Calculated properties

Zn₂SnGeO₆ in R3, No. 146, +2.25% isotropic strain within the (0001) plane by rigid-ion Morse (force field) → volume 10.8 Å³ per atom
W₂NbVS₈ in Pmm2, No. 25 by PBE+D3(BJ) → volume 17.5 Å³ per atom
CdZnTe₂ in P3m1, No. 156 by DFT (PBEsol) → volume 31.0 Å³ per atom
Cd₅ZnS₃Se₃ in P3m1, No. 156, -1% isotropic strain within the (0001) plane by Stillinger-Weber (force field) → volume 24.9 Å³ per atom